Computed values

Ni₃Zn (I4/mmm); r²SCAN; real permittivity ε′ at 633 nm: -14; absorptive part ε2 of the complex permittivity for 633 nm light: 22
BaSnSb₂ (I4/mcm); r2SCAN+rVV10; main component Vzz of the EFG tensor at Sb: -37.8 ×10²¹ V/m²; asymmetry parameter of the electric field gradient at Sb: 0.43; magnitude of e²qQ/h at the Sb site: 496 MHz; highest ν_NQR(Sb): 144 MHz
V₆FeSi (Pm3̄); r²SCAN; absorption cross section per unit volume of a small sphere in water from 400 to 700 nm: 11 μm²/μm³; absorption cross section per unit volume of a small sphere in water from 700 to 1350 nm: 2.8 μm²/μm³
SrIn2Sn2 (I4/mmm); r²SCAN; average volume per atom: 30.6 A^3/atom
Hf4ZnPN2 (P-6m2); r²SCAN; plasma frequency ωp: 3.35 eV; r.m.s. Fermi speed: 5.47 ×10⁵ m/s; product of resistivity and mean free path: 24.2 ×10⁻¹⁶ Ω m²; min. plasma freq.: 2.74 eV; ωp,max: 3.62 eV; resistivity scaling figure of merit ρλ for the best axis: 21.1 ×10⁻¹⁶ Ω m²
MnFe₂Sn₃ (Cmmm); r²SCAN; density of states at the Fermi level with spin-orbit coupling: 0.61 per eV per atom
CeRh₂Si₂ (I4/mmm); r²SCAN; main component Vzz of the EFG tensor at Rh: -2.61 ×10²¹ V/m²; asymmetry parameter of the electric field gradient at Rh: 0.00; main component Vzz of the EFG tensor at Si: 1.40 ×10²¹ V/m²; asymmetry parameter of the electric field gradient at Si: 0.00
Cs₂Rb₅Au₃O₂ (I4/mmm); r2SCAN shifted to the HSE06 gap; index of refraction at 589 nm for light polarized perpendicular to the c-axis: 1.97; RI at 589 nm (along c): 2.38
LaIr₂Al₂ (P4/nmm); r²SCAN; ε2^inter(3 eV): 17; ε2^inter(5 eV): 6.8
CaPd4Sb2 (P42/mnm); r²SCAN; absorption cross section per unit volume of a small sphere in water from 400 to 700 nm: 26 μm²/μm³; absorption cross section per unit volume of a small sphere in water from 700 to 1350 nm: 5.3 μm²/μm³
SrCa₂MoO₆ (P2₁/c); r²SCAN; convex hull distance ΔE_hull: 84 meV/atom; cohesive energy Ec: 5.73 eV atom⁻¹; density ρ: 4.38 g/cm³
Li₃Pb₂NpS₆ (C2/m); r2SCAN shifted to the HSE06 gap; n∞: 2.76; clamped-ion dielectric permittivity ε(∞): 7.62; refractive index at a wavelength of 589 nm: 3.16; birefringence Δn at long wavelengths: 0.242; double refraction for 589 nm light: 0.340; direct-transition absorption onset at α = 1 × 10⁴ cm⁻¹: 1.32 eV